DFT results

Formula; Symmetry; Method; Remark; Volume [Å³ per atom]
Mn2SeTe; R3m; PET-OMat-S (machine-learned potential); not the ground state; 28.9
MoTi3S8; Cmmm; GFN1-xTB (tight binding); doubtful: it relaxed to a cell whose proportions differ from the given one's by over 8%; 18.7